Computed values

Task: estimate the rVV10 result for BiSb3P4Se4 in P1.
Answer: me* 0.20 mₑ

Task: estimate the AM05 result for cubic scandium orthoniobate (ScNbO4) in F-43m.
Answer: me* 0.98 mₑ

Q: What does DFT-r2SCAN give for monoclinic Ba2CaPbSe4 in P2/m (remark: doubtful)?
A: The me* is 0.46 mₑ.

Task: estimate the revTPSS result for orthorhombic YBi3O4Se2 in Amm2 (remark: doubtful).
Answer: me* 0.33 mₑ

Task: estimate the DFT-PBEsol result for Rb2SeBr4I2 in C2/m.
Answer: me* 0.31 mₑ

Q: What does DFT-PBEsol give for tetragonal Li7O2Cl3 in I4/mmm?
A: The me* is 0.55 mₑ.

Q: What does DFT-r2SCAN give for rhombohedral Ba4CaSe5 in R-3m?
A: The me* is 0.42 mₑ.

Q: What does MS0 give for orthorhombic Sn2CN4 in Aea2 (remark: doubtful)?
A: The me* is 0.59 mₑ.

Q: What does DFT-HSE06 give for rhombohedral InAl3PSb3 in R3m?
A: The me* is 0.19 mₑ.

Task: estimate the r2SCAN+D3(BJ) result for monoclinic SrCa2In2As4 in C2/m.
Answer: me* 0.32 mₑ

Q: What does rVV10 give for triclinic PtSe2Br6 in P-1 (remark: doubtful)?
A: The me* is 0.44 mₑ.

Task: estimate the DFT-r2SCAN result for monoclinic Sr2AgCuS4 in C2/m (remark: doubtful: the gap is so narrow that the bands may be inverted).
Answer: me* 0.33 mₑ

Q: What does DFT-PBEsol give for tetragonal Li2AcBS4 in I-42m?
A: The me* is 0.45 mₑ.

Task: estimate the HISS result for CdHg3SSe3 in Pm.
Answer: me* 0.06 mₑ

Task: estimate the DFT-PBEsol result for orthorhombic Ba2MgS3 in Immm.
Answer: me* 0.43 mₑ

Task: estimate the DFT-PBEsol result for BaBi2O6 in P-31m.
Answer: me* 0.44 mₑ

Q: What does HISS give for cubic NaMoGa2F6 in Fm-3m?
A: The me* is 0.54 mₑ.

Q: What does DFT (LDA) give for orthorhombic YGaAl3N5 in Imm2?
A: The me* is 0.50 mₑ.

Q: What does DFT-r2SCAN give for monoclinic Cs2SiGeH6 in Pm?
A: The me* is 0.68 mₑ.

Q: What does DFT-r2SCAN give for tetragonal In4PAs3 in I-42m?
A: The me* is 0.02 mₑ.

Task: estimate the r2SCAN+D4 result for orthorhombic TlGa3O4Cl4 in Fmm2.
Answer: me* 0.38 mₑ

Q: What does DFT-PBEsol give for tetragonal Ba5Sb2OS in P4/mmm?
A: The me* is 0.19 mₑ.

Task: estimate the GFN1-xTB (tight binding) result for cubic CuAg3Br4 in P-43m.
Answer: me* 0.60 mₑ

Q: What does DFT-HSE06 give for rhombohedral Zn5S2Se2Te in R3m?
A: The me* is 0.16 mₑ.

Q: What does GLLB-SC give for monoclinic BaSiTe3 in C2/m?
A: The me* is 0.76 mₑ.

Task: estimate the DFT-HSE06 result for monoclinic CuBTeSe in Cc.
Answer: me* 0.39 mₑ

Q: What does r2SCAN+D3(BJ)-ATM give for orthorhombic silver fluoroborate (AgBF4) in Cmcm?
A: The me* is 0.63 mₑ.

Task: estimate the WC result for tetragonal Zr2N2O in I4/mmm (remark: doubtful).
Answer: me* 0.32 mₑ

Task: estimate the DFT-r2SCAN result for CuSiBiS in R3m.
Answer: me* 0.20 mₑ

Q: What does DFT (LDA) give for orthorhombic Ag2Sc4BiAsSe4 in C222 (remark: doubtful)?
A: The me* is 1.01 mₑ.

Task: estimate the DFT-r2SCAN result for monoclinic SrCaO4 in C2.
Answer: me* 1.16 mₑ

Q: What does DFT-PBEsol give for LiYSe2 in P-3m1?
A: The me* is 0.50 mₑ.